GaTeCl (Pnnm) by DFT-r2SCAN => mean electron effective mass 0.47 electron masses
B4P4N4Se3 (Cm) by DFT-r2SCAN => density 2.31 g/cm³, cohesive energy 5.09 eV/atom
Na2PtH6 (Fm-3m) by DD-RSH-CAM with spin-orbit coupling => computed band gap 5.92 eV
PbPdO₂ (Imma) by DFT-r2SCAN => net magnetic moment 0.00 μB per atom
Mo₂B₂TeSe₅ (P3m1) by r2SCAN+D4, averaged at 300 K => mean hole mass 0.60 mₑ
BaH₂S₂ (Cmc2₁) by r2SCAN+rVV10 (remark: without LO-TO splitting) => highest zone-center phonon frequency 2645 cm⁻¹
SrO₂ (I4/mmm) by the Bethe-Salpeter equation (on r2SCAN's bands) => binding energy of the lowest singlet exciton by the Bethe-Salpeter equation 1.812 eV, height of the first bright exciton above the lowest singlet 0.000 meV, separation of the lowest singlet from the first that isn't dark 0.000 meV, total oscillator strength of the first bright exciton 0.12 per nm³, best-polarised oscillator strength of the first bright exciton 0.2 per nm³, height of the lowest singlet exciton above the lowest triplet 1106.9 meV
Na₃BN₂ (I4/mmm) by DFT-r2SCAN => static dielectric constant 13.8
BaCuP (P63/mmc) by DFT-r2SCAN => density 5.50 g/cm³, energy above competing phases -62 meV/atom, cohesive energy 3.99 eV/atom, states at Fermi level 0.11 per eV per atom
SrCdZnO₃ (Cc) by DFT-PBEsol => volume 15.6 Å³ per atom
Ti₂MoCd (P4/mmm) by r2SCAN+rVV10 => net magnetic moment 0.00 μB per atom
K₂MgCl₄ (P2₁) by DFT-r2SCAN => density 1.92 g/cm³, energy above competing phases 36 meV/atom